Simulation summary

At the PBE0-D3(BJ)//ωB97X-D3(BJ) level, gaseous Si(OMe)3(OCH2CF3) (name: trimethoxy(2,2,2-trifluoroethoxy)silane) (remark: not checked against measurements) shows a vertical IE of 10.13 eV and an adiabatic IE of 9.50 eV.
According to ωB97M-V//ωB97X-D3(BJ), gaseous Nb(O)Me3 (name: trimethyloxoniobium) (remark: not checked against measurements) has a vertical IE of 10.22 eV, an adiabatic IE of 9.32 eV, a vertical electron affinity EA_v of 0.09 eV, an adiabatic electron affinity (AEA) of 0.73 eV and a VDE (anion) of 1.22 eV.
According to B2GP-PLYP-D3(BJ)//ωB97X-D3(BJ), gaseous HfCl2(NH2) (name: amidodichlorohafnium) (remark: not checked against measurements) has a vertical IE of 7.28 eV, an adiabatic IE of 7.08 eV, a vertical electron affinity EA_v of 0.86 eV, an adiabatic electron affinity (AEA) of 0.98 eV and a VDE (anion) of 1.19 eV.
At the B2GP-PLYP-D3(BJ)//ωB97X-D3(BJ) level, gaseous TiCpF3 (name: (cyclopentadienyl)trifluorotitanium) (remark: not checked against measurements) shows a vertical IE of 9.99 eV, an adiabatic IE of 9.45 eV, a vertical electron affinity EA_v of 0.32 eV, an adiabatic electron affinity (AEA) of 1.13 eV and a VDE (anion) of 1.69 eV.
According to ωB97M-V//ωB97X-D3(BJ), gaseous borazine has a vertical IE of 10.35 eV and an adiabatic IE of 9.95 eV.
According to ωB97M-V//ωB97X-D3(BJ), gaseous SiH2Br (name: bromosilyl radical) (remark: not checked against measurements) has a vertical IE of 8.60 eV, a vertical electron affinity EA_v of 1.31 eV, an adiabatic electron affinity (AEA) of 2.07 eV and a VDE (anion) of 2.69 eV.
According to CCSD(T)//ωB97X-D3(BJ), gaseous Nb(NtBu)H3 (name: (tert-butylimido)trihydridoniobium) (remark: not checked against measurements) has a vertical IE of 10.03 eV, an adiabatic ionization energy (rearranged cation) of 7.78 eV, a vertical electron affinity EA_v of 0.51 eV, an adiabatic electron affinity (AEA) of 1.01 eV and a VDE (anion) of 1.31 eV.
According to r2SCAN-D4//ωB97X-D3(BJ), gaseous SbO(OH) (name: hydroxooxoantimony) (remark: not checked against measurements) has a vertical IE of 9.98 eV, an adiabatic IE of 9.68 eV, a vertical electron affinity EA_v of 1.12 eV, an adiabatic electron affinity (AEA) of 1.37 eV and a VDE (anion) of 1.43 eV.
At the ωB97M-V//ωB97X-D3(BJ) level, gaseous PdF4 (name: palladium tetrafluoride) (remark: not checked against measurements; the double hybrid and the other functionals disagree) shows a vertical IE of 13.50 eV.
At the CCSD(T)//ωB97X-D3(BJ) level, gaseous CoI3 (name: cobalt triiodide) (remark: not checked against measurements) shows a vertical IE of 8.95 eV, an adiabatic ionization energy (rearranged cation) of 8.64 eV and an adiabatic electron affinity (AEA) of 4.26 eV.
At the B2GP-PLYP-D3(BJ)//ωB97X-D3(BJ) level, gaseous TiF2Cl (name: chlorodifluorotitanium) shows a vertical IE of 9.46 eV.
According to B2GP-PLYP-D3(BJ)//ωB97X-D3(BJ), gaseous tmeda (name: tetramethylethylenediamine) has a vertical IE of 7.90 eV and an adiabatic IE of 6.96 eV.
According to CCSD(T)//ωB97X-D3(BJ), gaseous CpH (name: cyclopentadiene) has a vertical IE of 8.77 eV and an adiabatic IE of 8.54 eV.
At the CCSD(T)//ωB97X-D3(BJ) level, gaseous As2H4 (name: diarsane) shows a vertical IE of 9.06 eV and an adiabatic IE of 8.78 eV.
According to B2GP-PLYP-D3(BJ)//ωB97X-D3(BJ), gaseous FeCp(SiH3)(CO)2 (name: dicarbonyl(cyclopentadienyl)(silyl)iron) (remark: not checked against measurements) has a vertical IE of 8.66 eV.
According to ωB97M-V//ωB97X-D3(BJ), gaseous Al(O2CH)3 (name: tris(formato)aluminium) (remark: not checked against measurements) has a vertical IE of 11.86 eV and an adiabatic ionization energy (rearranged cation) of 10.38 eV.
At the PBE0-D3(BJ)//ωB97X-D3(BJ) level, gaseous LaCl3 (name: lanthanum trichloride) shows a vertical IE of 10.70 eV.
At the PBE0-D3(BJ)//ωB97X-D3(BJ) level, gaseous HfCpBr (name: bromo(cyclopentadienyl)hafnium) (remark: not checked against measurements; a ground state's spin is unsure) shows a vertical IE of 6.68 eV, an adiabatic IE of 6.39 eV, a vertical electron affinity EA_v of 0.62 eV and an adiabatic electron affinity (AEA) of 0.67 eV.
At the PBE0-D3(BJ)//ωB97X-D3(BJ) level, gaseous CHFClBr (name: bromochlorofluoromethane) shows a vertical IE of 10.88 eV and an adiabatic IE of 10.53 eV.
At the r2SCAN-D4//ωB97X-D3(BJ) level, gaseous TaCl3(OiPr) (name: trichloro(isopropoxo)tantalum) (remark: not checked against measurements) shows a vertical IE of 6.95 eV, an adiabatic IE of 6.14 eV, a vertical electron affinity EA_v of 0.67 eV, an adiabatic electron affinity (AEA) of 1.36 eV and a VDE (anion) of 2.16 eV.
According to ωB97M-V//ωB97X-D3(BJ), gaseous SnH2(NMe2)2 (name: bis(dimethylamido)dihydridotin) (remark: not checked against measurements) has a vertical IE of 7.91 eV and an adiabatic IE of 7.21 eV.
At the r2SCAN-D4//ωB97X-D3(BJ) level, gaseous SiCl3I (name: trichloroiodosilane) (remark: this method's mean absolute error is over its lab check's limit) shows a vertical IE of 9.90 eV.
According to ωB97M-V//ωB97X-D3(BJ), gaseous Ga(NMe3) (name: (trimethylamine)gallium) (remark: not checked against measurements) has a vertical IE of 4.72 eV and an adiabatic IE of 4.66 eV.
According to B2GP-PLYP-D3(BJ)//ωB97X-D3(BJ), gaseous SiH3(OSiMe3) (name: (trimethylsiloxy)silane) (remark: not checked against measurements) has a vertical IE of 10.21 eV and an adiabatic IE of 9.29 eV.
At the PBE0-D3(BJ)//ωB97X-D3(BJ) level, gaseous c-C6H12 (name: cyclohexane) shows a vertical IE of 10.21 eV and an adiabatic IE of 9.46 eV.
According to PBE0-D3(BJ)//ωB97X-D3(BJ), gaseous Co(OMe)2 (name: dimethoxocobalt) (remark: not checked against measurements) has a vertical IE of 8.51 eV, an adiabatic IE of 8.29 eV, a vertical electron affinity EA_v of 0.82 eV, an adiabatic electron affinity (AEA) of 1.16 eV and a VDE (anion) of 1.50 eV.
At the PBE0-D3(BJ)//ωB97X-D3(BJ) level, gaseous HfCl2(NMe2)2 (name: dichlorobis(dimethylamido)hafnium) (remark: not checked against measurements) shows a vertical IE of 8.34 eV, an adiabatic IE of 7.65 eV, an adiabatic electron affinity (AEA) of 0.14 eV and a VDE (anion) of 1.13 eV.
At the ωB97M-V//ωB97X-D3(BJ) level, gaseous Zr(SH)3 (name: tris(sulfanyl)zirconium) (remark: not checked against measurements) shows a vertical IE of 7.37 eV, an adiabatic IE of 7.05 eV, a vertical electron affinity EA_v of 1.20 eV, an adiabatic EA with rearrangement of the anion of 3.29 eV and a vertical detachment energy of the rearranged anion of 4.63 eV.
According to CCSD(T)//ωB97X-D3(BJ), gaseous ZnMe(nPr) (name: methyl(propyl)zinc) has a vertical IE of 8.98 eV.
According to r2SCAN-D4//ωB97X-D3(BJ), gaseous SiMe3(OH) (name: hydroxytrimethylsilane) (remark: not checked against measurements) has a vertical IE of 9.73 eV and an adiabatic IE of 9.07 eV.
At the PBE0-D3(BJ)//ωB97X-D3(BJ) level, gaseous PtMe(cod) (name: (1,5-cyclooctadiene)(methyl)platinum) (remark: not checked against measurements) shows a vertical IE of 6.20 eV, an adiabatic IE of 5.85 eV, a vertical electron affinity EA_v of 0.39 eV, an adiabatic EA with rearrangement of the anion of 1.13 eV and a vertical detachment energy of the rearranged anion of 1.92 eV.
At the r2SCAN-D4//ωB97X-D3(BJ) level, gaseous Hf(OiPr) (name: isopropoxohafnium) (remark: not checked against measurements) shows a vertical IE of 6.10 eV and an adiabatic IE of 5.93 eV.